Relaxed structures from a DFT study of Be on Al's site at the Al core of the 30° Shockley partial in AlSb (F-43m)

They can include metastable forms and reference structures, such as a clean host or a free molecule. Learned potentials proposed many of the starting structures, and made any amorphous part.

The defect in the dipole's cell (Al287BeSb288, net moment 1 μB), relaxed in r2SCAN:
576
Lattice="23.3494 -21.4254 1.0394 22.1577 21.4254 -0.9375 0 0 17.4789" pbc="T T T"
Sb 13.612 10.249 -0.396
Al 16.153 11.136 -0.265
Al 31.299 11.135 -0.332
Sb 18.731 6.685 -0.209
Sb 26.311 6.67 -0.173
Al 21.261 7.565 -0.173
Al 28.826 7.556 -0.231
Sb 21.23 10.24 -0.191
Sb 28.792 10.227 -0.24
Al 23.756 11.123 -0.184
Sb 16.18 13.82 -0.241
Al 18.719 14.707 -0.164
Al 26.274 14.688 -0.181
Sb 23.872 3.106 -0.084
Al 18.803 4.012 -0.135
Al 26.385 3.998 -0.107
Sb 23.755 13.799 -0.149
Sb 18.783 17.385 -0.078
Sb 26.298 17.363 -0.1
Al 21.323 18.289 -0.046
Sb 14.12 -0.49 0.137
Al 24.002 0.434 0.05
Al 16.576 0.456 0.051
Al 14.143 -3.172 0.299
Al 29.266 -3.12 0.266
Sb 31.91 -7.563 0.427
Sb 34.467 -3.911 0.431
Al 11.688 -6.873 0.497
Al 34.442 -6.617 0.53
Sb 11.714 -4.242 0.506
Sb 9.138 -7.635 0.64
Al 6.644 -3.153 0.769
Al 37.028 -3.049 0.899
Sb 6.696 -0.46 0.929
Al 4.246 0.485 1.038
Sb 44.871 -0.455 1.147
Al 42.365 0.459 1.202
Sb 37.187 -0.387 1.328
Sb 4.606 3.142 1.316
Al 7.174 4.01 1.393
Al 37.597 4.068 1.548
Sb 7.236 6.69 1.495
Sb 37.615 6.734 1.637
Al 9.787 7.547 1.703
Sb 12.44 3.072 1.827
Sb 35.079 3.266 1.797
Al 32.598 7.61 1.796
Sb 32.573 10.272 1.827
Al 12.342 11.171 1.763
Sb 14.911 6.683 1.87
Sb 30.1 6.68 1.943
Sb 17.429 10.25 1.934
Sb 10.436 -0.673 1.996
Al 14.969 4.005 1.955
Al 30.17 4.006 2.011
Sb 22.528 6.672 2.021
Al 17.448 7.571 1.961
Al 25.05 7.556 2.013
Sb 25.014 10.23 1.997
Al 19.963 11.134 1.991
Al 27.533 11.113 1.954
Sb 19.975 13.812 2.025
Sb 27.522 13.785 1.986
Al 22.505 14.701 2.045
Sb 32.743 -0.452 2.148
Sb 20.079 3.114 2.074
Sb 27.662 3.109 2.078
Al 22.602 3.999 2.09
Sb 22.555 17.378 2.132
Al 25.08 18.283 2.111
Sb 25.303 -0.459 2.232
Al 27.811 0.437 2.202
Al 22.897 -17.393 2.343
Sb 17.736 -0.451 2.296
Al 12.821 0.445 2.254
Al 20.244 0.446 2.252
Sb 20.371 -18.292 2.368
Sb 22.983 -14.717 2.433
Al 25.511 -13.828 2.448
Sb 22.929 -4.016 2.379
Al 17.879 -3.125 2.405
Al 25.45 -3.13 2.388
Al 17.966 -13.813 2.491
Sb 17.974 -11.14 2.527
Sb 25.542 -11.149 2.481
Al 20.489 -10.253 2.48
Al 28.074 -10.264 2.531
Sb 20.469 -7.578 2.465
Sb 28.069 -7.586 2.503
Al 15.422 -6.712 2.547
Al 22.988 -6.691 2.45
Sb 15.379 -4.035 2.498
Sb 30.563 -4.014 2.489
Al 33.088 -3.078 2.543
Al 30.601 -6.692 2.586
Al 10.401 -3.288 2.618
Al 35.061 0.731 2.607
Sb 33.164 -11.181 2.692
Al 12.945 -10.305 2.66
Sb 12.925 -7.638 2.704
Sb 35.715 -7.556 2.745
Al 7.876 -6.761 2.84
Sb 7.886 -4.096 2.903
Al 38.263 -6.695 2.974
Al 8.16 0.455 2.999
Sb 38.323 -4.015 3.058
Al 40.886 -3.137 3.16
Sb 3.068 -0.459 3.227
Al 0.572 0.461 3.283
Sb 41.145 -0.47 3.38
Al 38.653 0.417 3.468
Sb 8.499 3.081 3.562
Sb 38.794 3.112 3.719
Al 36.375 7.605 3.844
Al 11.076 3.91 3.944
Sb 11.073 6.615 3.918
Al 33.879 4.18 3.997
Sb 33.834 6.818 3.994
Al 13.608 7.553 4.031
Sb 13.611 10.249 3.974
Al 31.316 11.13 4.034
Al 28.839 7.565 4.133
Sb 28.801 10.237 4.128
Al 16.15 11.139 4.108
Sb 16.172 13.824 4.134
Sb 16.257 3.112 4.181
Sb 31.435 3.11 4.186
Al 18.793 4.002 4.238
Sb 18.724 6.677 4.161
Sb 26.324 6.671 4.194
Al 21.255 7.563 4.198
Sb 21.23 10.24 4.178
Al 23.757 11.127 4.185
Sb 23.765 13.805 4.218
Al 18.713 14.703 4.214
Al 26.288 14.697 4.187
Sb 23.883 3.109 4.283
Al 26.396 3.997 4.258
Sb 18.77 17.379 4.309
Sb 26.338 17.377 4.265
Al 21.307 18.283 4.332
Sb 21.545 -0.453 4.426
Sb 29.028 -0.461 4.429
Al 16.41 0.448 4.447
Al 24.051 0.439 4.413
Al 31.526 0.417 4.358
Sb 24.151 -18.288 4.523
Al 26.691 -17.387 4.545
Al 19.14 -17.399 4.583
Sb 26.775 -14.711 4.637
Al 21.726 -13.825 4.628
Sb 24.257 -7.581 4.644
Sb 19.153 -4.019 4.587
Sb 26.731 -4.024 4.595
Al 21.663 -3.125 4.556
Al 29.256 -3.124 4.639
Sb 13.88 -0.472 4.563
Sb 19.209 -14.719 4.663
Al 29.315 -13.827 4.708
Sb 21.748 -11.146 4.663
Sb 29.356 -11.143 4.729
Al 16.722 -10.259 4.724
Al 24.271 -10.258 4.663
Sb 16.699 -7.588 4.717
Al 19.21 -6.693 4.652
Al 26.785 -6.699 4.674
Al 14.1 -3.143 4.673
Sb 14.217 -11.164 4.821
Sb 31.915 -7.559 4.794
Sb 34.484 -3.906 4.788
Al 31.897 -10.255 4.851
Al 11.63 -6.705 4.872
Al 34.449 -6.613 4.894
Sb 11.593 -4.005 4.889
Sb 9.133 -7.625 5.009
Al 6.707 -3.158 5.133
Al 37.068 -3.094 5.248
Sb 6.968 -0.474 5.238
Al 35.121 0.723 5.228
Al 4.436 0.455 5.368
Sb 44.819 -0.461 5.55
Al 42.323 0.456 5.619
Sb 37.438 -0.467 5.684
Sb 4.63 3.127 5.674
Al 7.189 4.001 5.741
Al 37.616 4.087 5.942
Sb 7.245 6.684 5.851
Sb 37.631 6.746 6.015
Sb 35.126 3.237 6.131
Al 9.792 7.547 6.065
Al 12.342 11.175 6.133
Sb 12.399 3.046 6.219
Sb 14.898 6.664 6.244
Al 32.59 7.622 6.209
Sb 32.571 10.281 6.215
Al 14.946 3.979 6.333
Sb 30.095 6.683 6.315
Al 17.438 7.559 6.33
Sb 17.426 10.239 6.3
Al 27.533 11.109 6.323
Sb 20.086 3.116 6.439
Al 30.16 4.008 6.352
Sb 22.53 6.673 6.388
Al 25.052 7.556 6.377
Sb 25.013 10.228 6.365
Al 19.961 11.127 6.36
Sb 19.98 13.804 6.393
Sb 27.516 13.779 6.36
Al 22.509 14.699 6.411
Sb 32.979 -0.387 6.5
Sb 27.656 3.108 6.453
Al 22.608 4.001 6.456
Sb 22.565 17.375 6.494
Al 25.089 18.287 6.467
Sb 17.763 -0.456 6.596
Sb 25.292 -0.46 6.629
Al 20.263 0.447 6.582
Al 27.797 0.437 6.608
Al 22.904 -17.389 6.724
Sb 20.38 -18.293 6.757
Sb 22.983 -14.712 6.807
Al 25.51 -13.816 6.821
Sb 20.47 -7.575 6.842
Al 22.989 -6.69 6.825
Sb 15.381 -4.04 6.84
Sb 22.929 -4.016 6.756
Al 17.881 -3.128 6.76
Al 25.449 -3.13 6.762
Al 12.666 0.426 6.805
Al 17.982 -13.804 6.866
Sb 17.979 -11.133 6.904
Sb 25.546 -11.139 6.851
Al 28.079 -10.254 6.903
Al 20.495 -10.249 6.855
Sb 28.082 -7.573 6.873
Al 15.428 -6.714 6.903
Sb 30.592 -3.99 6.851
Al 33.122 -3.04 6.896
Al 12.941 -10.297 7.006
Sb 12.927 -7.635 7.003
Al 30.617 -6.674 6.952
Sb 33.166 -11.181 7.059
Sb 35.711 -7.552 7.117
Al 7.871 -6.771 7.217
Al 10.376 -3.285 7.192
Sb 7.864 -4.109 7.308
Al 38.259 -6.695 7.357
Sb 38.309 -4.012 7.456
Al 40.869 -3.128 7.544
Sb 3.12 -0.453 7.525
Al 0.621 0.462 7.609
Al 8 0.482 7.554
Sb 10.369 -0.667 7.807
Sb 41.068 -0.453 7.805
Al 38.575 0.499 7.913
Sb 8.46 3.111 7.951
Sb 38.788 3.164 8.135
Al 36.377 7.613 8.226
Al 11.053 3.925 8.325
Al 33.884 4.053 8.349
Sb 11.064 6.625 8.29
Sb 13.611 10.249 8.341
Sb 33.865 6.725 8.36
Al 13.603 7.554 8.4
Al 31.299 11.136 8.409
Sb 16.278 3.113 8.547
Sb 18.731 6.685 8.529
Al 28.828 7.555 8.506
Sb 21.23 10.24 8.549
Sb 28.793 10.226 8.499
Al 16.154 11.13 8.475
Sb 16.183 13.812 8.499
Sb 31.406 3.14 8.554
Al 18.802 4.013 8.603
Al 26.391 3.998 8.63
Sb 26.312 6.67 8.566
Al 21.26 7.565 8.566
Al 23.756 11.124 8.554
Sb 23.755 13.799 8.59
Al 18.722 14.703 8.58
Al 26.274 14.688 8.557
Sb 26.298 17.364 8.639
Al 31.656 0.485 8.661
Sb 23.876 3.107 8.655
Sb 18.787 17.38 8.671
Al 21.327 18.286 8.698
Sb 21.494 -0.452 8.804
Sb 29.14 -0.449 8.78
Al 24.007 0.435 8.789
Al 16.574 0.456 8.789
Sb 24.165 -18.288 8.894
Al 26.704 -17.389 8.905
Al 21.648 -3.123 8.927
Sb 14.119 -0.49 8.876
Al 19.151 -17.39 8.969
Sb 19.213 -14.712 9.043
Sb 26.781 -14.712 8.999
Al 21.73 -13.821 9.003
Sb 21.754 -11.143 9.035
Al 24.277 -10.253 9.035
Sb 24.267 -7.576 9.014
Al 19.196 -6.69 9.025
Al 26.795 -6.69 9.043
Sb 19.135 -4.014 8.959
Sb 26.747 -4.013 8.963
Al 14.143 -3.173 9.039
Al 29.278 -3.119 9.001
Al 29.323 -13.837 9.072
Sb 29.358 -11.15 9.097
Al 16.711 -10.257 9.099
Sb 16.682 -7.583 9.091
Sb 14.195 -11.142 9.194
Al 31.897 -10.258 9.22
Sb 31.912 -7.561 9.164
Al 11.689 -6.875 9.239
Sb 11.713 -4.244 9.246
Sb 34.465 -3.905 9.163
Al 34.444 -6.615 9.268
Sb 9.138 -7.634 9.379
Al 6.643 -3.153 9.508
Al 37.031 -3.078 9.641
Sb 6.695 -0.459 9.668
Al 4.246 0.485 9.78
Sb 44.895 -0.459 9.899
Al 42.398 0.459 9.963
Sb 37.264 -0.412 10.078
Sb 4.605 3.142 10.055
Al 7.174 4.009 10.131
Sb 7.235 6.689 10.234
Al 37.64 4.085 10.402
Sb 37.624 6.747 10.397
Al 9.787 7.545 10.442
Al 32.594 7.616 10.549
Al 12.342 11.168 10.502
Sb 12.44 3.072 10.565
Sb 35.105 3.307 10.58
Sb 14.911 6.682 10.609
Sb 32.572 10.276 10.57
Sb 10.436 -0.673 10.733
Al 14.968 4.004 10.693
Sb 30.098 6.684 10.684
Al 17.448 7.57 10.701
Sb 17.429 10.248 10.675
Sb 25.014 10.23 10.736
Al 19.963 11.132 10.732
Al 27.533 11.113 10.692
Sb 27.522 13.785 10.724
Sb 20.078 3.115 10.811
Sb 27.661 3.11 10.82
Al 22.6 4 10.826
Al 30.165 4.011 10.758
Sb 22.527 6.673 10.759
Al 25.048 7.557 10.75
Sb 19.977 13.81 10.768
Al 22.506 14.7 10.786
Al 27.821 0.439 10.936
Sb 22.558 17.376 10.876
Al 25.082 18.282 10.852
Sb 17.733 -0.451 11.034
Sb 25.311 -0.458 10.969
Sb 32.786 -0.446 10.96
Al 12.82 0.445 10.992
Al 20.24 0.446 10.988
Sb 20.384 -18.291 11.141
Al 22.906 -17.39 11.096
Sb 22.932 -4.014 11.119
Al 17.878 -3.125 11.145
Al 25.453 -3.128 11.126
Sb 22.987 -14.714 11.179
Al 17.977 -13.807 11.249
Al 25.514 -13.825 11.19
Sb 25.545 -11.146 11.222
Al 20.493 -10.249 11.223
Sb 20.472 -7.575 11.205
Sb 28.074 -7.58 11.244
Al 22.991 -6.688 11.19
Sb 15.378 -4.035 11.238
Sb 30.572 -4.007 11.229
Al 35.13 0.743 11.203
Sb 17.978 -11.135 11.272
Al 28.077 -10.261 11.271
Al 15.422 -6.711 11.289
Al 30.608 -6.689 11.325
Al 33.108 -3.097 11.298
Sb 33.164 -11.182 11.431
Al 12.945 -10.303 11.42
Sb 12.924 -7.637 11.45
Al 10.4 -3.288 11.357
Sb 35.715 -7.559 11.483
Al 7.875 -6.76 11.579
Sb 7.886 -4.095 11.642
Al 38.266 -6.708 11.714
Al 8.161 0.455 11.738
Sb 38.326 -4.029 11.8
Al 40.883 -3.13 11.902
Sb 3.076 -0.461 11.973
Al 0.583 0.461 12.035
Sb 41.14 -0.459 12.128
Al 38.679 0.516 12.215
Sb 8.5 3.081 12.3
Sb 38.738 3.182 12.626
Al 36.402 7.58 12.643
Al 11.077 3.909 12.683
Sb 11.074 6.614 12.657
Sb 33.842 6.824 12.736
Sb 13.611 10.248 12.713
Al 33.882 4.187 12.79
Al 13.609 7.552 12.77
Al 16.151 11.137 12.849
Al 31.313 11.134 12.777
Sb 16.257 3.113 12.92
Sb 31.431 3.132 12.94
Sb 18.724 6.677 12.901
Sb 26.32 6.673 12.932
Al 21.255 7.562 12.937
Al 28.834 7.569 12.874
Sb 21.23 10.238 12.918
Sb 28.799 10.24 12.867
Al 23.757 11.126 12.924
Sb 16.173 13.822 12.877
Al 26.289 14.696 12.926
Sb 23.876 3.109 13.02
Al 18.792 4.002 12.977
Al 26.387 4 12.996
Sb 23.766 13.804 12.959
Al 18.713 14.706 12.954
Sb 26.341 17.376 13.006
Al 24.042 0.439 13.143
Al 31.505 0.451 13.124
Sb 18.767 17.384 13.05
Al 21.306 18.285 13.073
Sb 21.539 -0.454 13.161
Sb 29.022 -0.462 13.17
Al 16.409 0.448 13.186
Sb 24.159 -18.288 13.272
Al 19.098 -17.405 13.341
Al 26.696 -17.387 13.288
Sb 19.151 -4.021 13.326
Sb 26.733 -4.023 13.335
Al 21.661 -3.126 13.294
Sb 13.88 -0.471 13.302
Sb 19.207 -14.723 13.418
Sb 26.776 -14.711 13.378
Al 21.72 -13.826 13.372
Al 29.316 -13.828 13.448
Sb 21.747 -11.148 13.405
Al 24.27 -10.258 13.404
Sb 24.258 -7.581 13.384
Al 19.208 -6.695 13.393
Al 26.787 -6.698 13.414
Al 14.1 -3.142 13.412
Al 29.259 -3.126 13.381
Sb 29.355 -11.145 13.47
Al 16.719 -10.261 13.471
Sb 16.698 -7.59 13.458
Sb 31.911 -7.564 13.536
Sb 34.477 -3.93 13.538
Sb 14.22 -11.182 13.571
Al 31.895 -10.259 13.591
Al 11.629 -6.702 13.615
Al 34.447 -6.635 13.638
Sb 11.592 -4.003 13.629
Sb 9.132 -7.622 13.748
Al 6.709 -3.158 13.874
Al 37.051 -3.114 13.976
Sb 6.973 -0.475 13.979
Al 4.443 0.454 14.111
Al 35.078 0.796 14.182
Sb 44.811 -0.459 14.293
Sb 37.39 -0.469 14.355
Al 42.316 0.468 14.367
Sb 4.635 3.127 14.415
Al 7.192 4.001 14.482
Sb 7.246 6.683 14.591
Be 37.614 4.095 14.693
Sb 37.625 6.566 14.753
Al 9.793 7.546 14.805
Sb 35.276 3.334 14.859
Al 12.343 11.169 14.874
Sb 12.4 3.046 14.959
Sb 14.899 6.664 14.984
Al 32.59 7.624 14.951
Sb 17.426 10.239 15.042
Sb 32.57 10.283 14.953
Al 14.946 3.98 15.073
Al 30.141 4.019 15.104
Sb 22.529 6.673 15.128
Sb 30.091 6.691 15.055
Al 17.439 7.559 15.071
Al 25.051 7.556 15.117
Sb 25.013 10.228 15.105
Al 19.961 11.127 15.099
Al 27.532 11.109 15.063
Sb 19.98 13.805 15.131
Sb 27.516 13.779 15.101
Sb 20.084 3.115 15.179
Sb 27.642 3.109 15.189
Al 22.605 4 15.195
Al 22.509 14.699 15.15
Sb 22.566 17.375 15.233
Al 25.09 18.286 15.206
Sb 17.762 -0.456 15.335
Sb 32.928 -0.398 15.259
Al 20.262 0.446 15.321
Al 27.767 0.438 15.339
Sb 25.27 -0.464 15.359
Sb 20.375 -18.284 15.503
Al 22.898 -17.389 15.466
Sb 22.982 -14.712 15.548
Sb 22.923 -4.022 15.494
Al 17.88 -3.129 15.499
Al 25.443 -3.134 15.5
Al 12.667 0.427 15.546
Al 17.918 -13.839 15.608
Al 25.507 -13.817 15.561
Sb 17.966 -11.159 15.644
Sb 25.545 -11.139 15.591
Al 20.479 -10.263 15.594
Al 28.078 -10.254 15.644
Sb 20.463 -7.586 15.581
Sb 28.08 -7.573 15.613
Al 15.427 -6.715 15.643
Al 22.982 -6.697 15.564
Sb 15.38 -4.04 15.579
Sb 30.589 -3.989 15.596
Al 33.126 -3.06 15.65
Al 12.944 -10.3 15.747
Sb 12.927 -7.637 15.742
Al 30.616 -6.676 15.695
Sb 33.166 -11.183 15.799
Sb 35.712 -7.559 15.86
Al 10.375 -3.283 15.932
Al 7.87 -6.771 15.958
Sb 7.865 -4.109 16.049
Al 38.256 -6.688 16.093
Sb 38.299 -4.002 16.193
Al 40.857 -3.115 16.278
Sb 3.119 -0.454 16.264
Al 0.62 0.461 16.346
Al 8.003 0.483 16.295
Sb 10.371 -0.665 16.549
Sb 40.998 -0.434 16.524
Al 38.497 0.559 16.65
Sb 8.462 3.112 16.692
Sb 38.691 3.225 16.72
Al 36.395 7.579 16.909
Al 33.896 4.043 17.048
Sb 11.065 6.625 17.03
Al 11.055 3.925 17.065
Sb 33.869 6.719 17.089
Al 13.604 7.554 17.141
Sb 16.278 3.113 17.287
Sb 31.408 3.144 17.279
Al 31.584 0.486 17.407
Sb 21.491 -0.454 17.543
Sb 29.088 -0.453 17.504
Sb 24.169 -18.289 17.63
Al 26.706 -17.389 17.644
Al 19.079 -17.403 17.692
Sb 26.781 -14.713 17.737
Al 21.715 -13.827 17.739
Sb 19.133 -4.017 17.697
Sb 26.739 -4.018 17.701
Al 21.646 -3.126 17.665
Sb 19.2 -14.722 17.77
Al 29.323 -13.838 17.811
Sb 29.358 -11.152 17.837
Sb 21.748 -11.149 17.773
Al 16.705 -10.263 17.831
Al 24.271 -10.258 17.773
Sb 16.68 -7.588 17.829
Sb 24.262 -7.581 17.753
Al 19.193 -6.693 17.763
Al 26.789 -6.694 17.782
Sb 14.197 -11.167 17.924
Al 31.896 -10.259 17.959
